When polar orthorhombic (Pca21) Hf0.5Zr0.5O2 with La on 3.12% of the cation sites and P on 3.12% of the cation sites (stress-free, one quasi-random Hf15Zr15LaPO64 cell) is calculated with r²SCAN, the mean static permittivity (at fixed strain) is 24.8, the static permittivity along the long axis a (at fixed strain) is 21.0, the static permittivity along b (at fixed strain) is 26.6 and the static permittivity along the polar axis c (at fixed strain) is 26.9. When P21/c monoclinic ZrO2 with 3.12% La and 3.12% Sc cation-site substitution and 1.56% compensating O-site vacancies (zero stress, one Zr30LaScO63 special quasirandom structure (SQS)) is calculated with r²SCAN, the mean static permittivity (at fixed strain) is 20.5, the lowest principal static permittivity (at fixed strain) is 17.3, the middle principal static permittivity (at fixed strain) is 21.6 and the highest principal static permittivity (at fixed strain) is 22.7. We ran r2SCAN+rVV10 with PBEsol's Born charges and ε∞ on (Ta, Li) co-doped anatase TiO2 (3 Ta_Ti + 1 Li_Ti in 16 f.u.) (most stable ordering found, fully relaxed to zero stress, SG Pmm2, axes of the undistorted anatase cell with a ≤ b, monodomain at 0 K, constant strain) (remark: this method missed its lab check) and found that its mean static permittivity is 53.7, its static permittivity along a is 53.4, its static permittivity along b is 84.7 and its static permittivity along c is 23.1. When cation–anion codoped Pca2₁ HfO2 (Al on 6.25% of cation sites, H on 3.12% of anion sites) (zero stress, one Hf30Al2O62H2 special quasirandom structure (SQS)) is calculated with r2SCAN+rVV10, the mean static permittivity (at fixed strain) is 21.1, the static permittivity along the long axis a (at fixed strain) is 18.3, the static permittivity along b (at fixed strain) is 22.9 and the static permittivity along the polar axis c (at fixed strain) is 22.3.